DFT results

With PBEsol, we obtain for a neutral La vacancy in LaCoAs2 (space group P4/nmm) (32-atom cell, from the pure elements) a formation energy of 4.31 eV.
With SevenNet-0 (machine-learned potential), we obtain for IrPd8 (space group I4/mmm) (remark: without LO-TO splitting) a highest zone-center phonon frequency of 163 cm⁻¹.
With r²SCAN, we obtain for the (100) surface of NaBaAgSnSe4 (space group I-4) (14.8 Å film) a calculated band gap of 1.57 eV.
With optB88-vdW, we obtain for neutral antisite silver on the platinum sublattice (Ag_{Pt}) (site 4 of 4) in Y2Pt9Ag (space group P4/mmm) (calculated in a cell of 24 atoms) a density of states within about 0.4 eV of the Fermi level of 0.719 states/eV per atom.